First-principles data

- the reaction C2H6* → C2H5* + H* on Si-terminated TiSi(210) (axes b < c < a): harmonic transition-state theory on r²SCAN+rVV10//rev-vdW-DF2 (remark: the same calculation in rev-vdW-DF2 missed its lab check on barriers) log10 k_fwd (s⁻¹) at 200 °C 1.3, log10 k_fwd (s⁻¹) at 300 °C 3.2, log10 k_fwd (s⁻¹) at 400 °C 4.5, log10 of the backward rate constant in site⁻¹ s⁻¹ at 300 °C and unit coverages 7.7, log10 of the probability of reaction per surface impingement from the gas at 300 °C -8.4
- O interstitial defect in amorphous InGaZnO₄, at a site where it rests at charge 0 as a peroxide ion, with O bonded to Zn at 2.05 Å, Ga at 2.07 Å, and O bonded to Ga at 1.95 Å, Zn at 2.10 Å, In at 2.28 Å: DFT-HSE06 (remark: a learned potential made the glass; not checked against measurements, and a related check on crystals missed; one site in one model) E(2-/0) - E_VBM 1.21 eV
- oxygen vacancy near the a-HfO₂/a-Al₂O₃ interface, z = 0.5 Å into a-Al₂O₃ (z = 0 at interface 2), bonding neighbors: 2 Al, 1 Hf: HISS (remark: one site in one model; the glass itself may hold the carrier; the same calculation in HSE06 missed its lab check) (0/-2) charge transition level above the VBM of amorphous HfO₂ 5.70 eV
- In-Ga-Zn oxide (amorphous, 5:1:3 metal atomic ratio), In atom (bonded to 6 O; 3.55 Å from the defect) at interstitial H (charge -1; as a hydroxyl; nearest metals Zn at 2.6 Å, In at 2.6 Å, Zn at 3.0 Å, In at 3.0 Å and In at 3.2 Å): DFT-r2SCAN (remark: not checked against measurements; a learned potential made the glass; it may ionize in a larger cell; metals trap two of the electrons, and in HSE06 such forms are almost never as stable as charge +1; includes a lasting rearrangement of the glass; without the cell's charged background, about 0.2 eV higher per unit of positive charge; with the core hole its sign may differ) initial-state contribution to the In 1s binding energy shift from the average over In atoms in the defect-free film -0.07 eV, initial-state In 1s core-level shift (CLS) from the same atom's binding energy in the pristine structure 0.01 eV